Computed values

r²SCAN run on GaAs in F-43m, interstitial Ni at the Ga core of the Frank partial of vacancy type, Burgers vector 1/3⟨111⟩, line along ⟨110⟩, fault plane (111), lowest core structure found, one defect per 16.0 Å of line (remark: this method missed its lab check in Si) finished: binding energy to the dislocation in charge state 0 (positive = attractive) = 0.95 eV
r²SCAN run on gallium(III) antimonide (GaSb) in F-43m, No. 216, B_Ga substitutional defect at a 90° Shockley partial with Ga core, Burgers vector 1/6⟨112⟩, line along ⟨110⟩, glide plane (111), core structure: glide set, with the double-period reconstruction, one defect per 17.3 Å of line (remark: this method missed its lab check in Si) finished: binding energy to the dislocation in charge state 0 (positive = attractive) = 0.44 eV
PBEsol run on W in Im-3m, V on W's site at the ⟨100⟩ edge dislocation, Burgers vector ⟨100⟩, line along ⟨011⟩, glide plane (011), one defect per 8.9 Å of line (remark: the same calculation in r2SCAN missed its lab check) finished: defect–dislocation binding energy, positive for attraction = 0.65 eV
HSE06 on r2SCAN geometries run on elemental silicon (Si) in Fd-3m, No. 227, Ar on an interstitial site at the Shockley partial with a 90° angle between Burgers vector and dislocation line, Burgers vector 1/6⟨112⟩, line along ⟨110⟩, glide plane (111), core structure: glide set, with the double-period reconstruction, one defect per 15.4 Å of line (remark: the same calculation in r2SCAN missed its lab check) finished: binding energy to the dislocation in charge state 0 (positive = attractive) = 2.99 eV
r²SCAN run on aluminium nitride (AlN) in P63mc, No. 186, O interstitial at a perfect basal screw dislocation, Burgers vector 1/3⟨11-20⟩, line along ⟨11-20⟩, core structure: shuffle set, in the middle of a six-membered ring, one defect per 12.4 Å of line (remark: this method missed its lab check in Si; the core shifts or is rebuilt, so it depends on the defects' spacing) finished: E_b to the dislocation (E_b > 0 attractive), E_F − E_VBM = 0.28 eV = 3.11 eV, E_b to the dislocation (E_b > 0 attractive), E_F − E_VBM = 4.6 eV = 1.50 eV
r2SCAN on PBEsol geometries run on Ta in Im-3m, Co on Ta's site at the ⟨100⟩ edge dislocation, Burgers vector ⟨100⟩, line along ⟨011⟩, glide plane (011), one defect per 9.3 Å of line (remark: this method missed its lab check) finished: defect–dislocation binding energy, positive for attraction = 1.69 eV
RPBE on PBEsol geometries run on Pt in Fm-3m, Re on Pt's site at the 1/2⟨110⟩ 60° dislocation, Burgers vector 1/2⟨110⟩, line along ⟨110⟩, glide plane (111), one defect per 8.3 Å of line (remark: the same calculation in r2SCAN missed its lab check in other metals; only the best place tried, as it's hardly bound or is repelled) finished: defect–dislocation binding energy, positive for attraction = -0.02 eV
dielectric-dependent r2SCAN hybrid on r2SCAN geometries run on carborundum (SiC) in P63mc, No. 186, interstitial nickel at the basal 90° Shockley partial with an silicon core, 4H polytype, Burgers vector 1/3⟨1-100⟩, line along ⟨11-20⟩, glide plane (0001), core structure: glide set, with the single-period reconstruction, one defect per 12.3 Å of line (remark: the same calculation in r2SCAN missed its lab check in Si; the clean core has a lower form, which was corrected for) finished: binding energy to the dislocation in charge state 0 (positive = attractive) = 1.70 eV
r²SCAN run on germanium (Ge) in Fd-3m, No. 227, B on an interstitial site at the Shockley partial with a 30° angle between Burgers vector and dislocation line, Burgers vector 1/6⟨112⟩, line along ⟨110⟩, glide plane (111), core structure: glide set, with its core atoms paired along the line, one defect per 16.1 Å of line (remark: this method missed its lab check in Si) finished: defect–dislocation binding energy at midgap E_F, q = -1 at the core and q = +1 in the bulk, positive for attraction = 1.58 eV, binding energy to the dislocation in charge state +1 (positive = attractive) = 1.19 eV, binding energy to the dislocation in charge state 0 (positive = attractive) = 1.58 eV, binding energy to the dislocation in charge state -1 (positive = attractive) = 1.88 eV